{"compound": "WMoS3Se", "system": "sheet", "method": "PET-OMat-S (machine-learned potential)", "frequency of the lowest Γ-point optical mode (negative values denote imaginary frequencies) [cm-1]": 122.7}
{"compound": "tetragonal Al4NiCoRh2", "space_group": "P4mm, No. 99", "method": "PET-OMat-S (machine-learned potential)", "frequency of the lowest Γ-point optical mode (negative values denote imaginary frequencies) [cm-1]": 102.8}
{"compound": "Ni2B3", "space_group": "P63/mmc", "method": "DFT-PBEsol", "frequency of the lowest Γ-point optical mode (negative values denote imaginary frequencies) [cm-1]": 142.9}
{"compound": "rutile MgF2", "space_group": "P4_2/mnm, No. 136", "system": "(001) in-plane biaxial strain of -3%, no out-of-plane cell relaxation", "method": "DFT-r2SCAN", "frequency of the lowest Γ-point optical mode (negative values denote imaginary frequencies) [cm-1]": 23.42}
{"compound": "hexagonal Al4LiNa3C4", "space_group": "P-6m2, No. 187", "method": "PET-OMAD-S (machine-learned potential)", "frequency of the lowest Γ-point optical mode (negative values denote imaginary frequencies) [cm-1]": -152.4}
{"compound": "Ca2MgCo2", "space_group": "Immm", "method": "DFT-r2SCAN", "remark": "doubtful: it relaxed to a cell whose proportions differ from the given one's by over 8%", "frequency of the lowest Γ-point optical mode (negative values denote imaginary frequencies) [cm-1]": -358.0}
{"compound": "hexagonal InCu2AgNi2", "space_group": "P-6m2, No. 187", "method": "SevenNet-l3i5 (machine-learned potential)", "frequency of the lowest Γ-point optical mode (negative values denote imaginary frequencies) [cm-1]": -66.11}
{"compound": "tetragonal AlRu4Ti5", "space_group": "P4/mmm, No. 123", "method": "MACE-MPA-0 (machine-learned potential)", "frequency of the lowest Γ-point optical mode (negative values denote imaginary frequencies) [cm-1]": 65.50}
{"compound": "monoclinic PtSnSSe3", "space_group": "Pm, No. 6", "method": "MACE-MPA-0+D3(BJ) (machine-learned potential)", "frequency of the lowest Γ-point optical mode (negative values denote imaginary frequencies) [cm-1]": 78.40}
{"compound": "monoclinic Lu2C2N4O", "space_group": "C2/c, No. 15", "method": "MACE-MPA-0 (machine-learned potential)", "frequency of the lowest Γ-point optical mode (negative values denote imaginary frequencies) [cm-1]": 58.65}
{"compound": "cubic VNaBr6", "space_group": "F-43m, No. 216", "method": "DFT-PBEsol", "frequency of the lowest Γ-point optical mode (negative values denote imaginary frequencies) [cm-1]": -53.67, "E_onset (α = 10 μm⁻¹) [eV]": 0.655, "R at 589 nm [%]": 6.738, "refractive index at 589 nm": 1.680, "imaginary part of the refractive index at 589 nm": 0.152, "refractive index at 193 nm": 1.664}
{"compound": "orthorhombic Cu2LaCaSi4", "space_group": "Amm2, No. 38", "method": "DFT-PBEsol", "frequency of the lowest Γ-point optical mode (negative values denote imaginary frequencies) [cm-1]": 27.20}